First-principles data

- LaPrAg2O5 in Cm, no. 8: r²SCAN+SOC density of states within about 0.4 eV of the Fermi level 0.330 states/eV per atom, largest spin moment on one atom 1.486 μB, largest orbital moment on one atom, in size 0.374 μB
- Y2InP in R-3m, no. 166, neutral antisite Y on the In sublattice (Y_In), 28-atom simulation cell: HSEsol density of states within about 0.4 eV of the Fermi level 0.447 states/eV per atom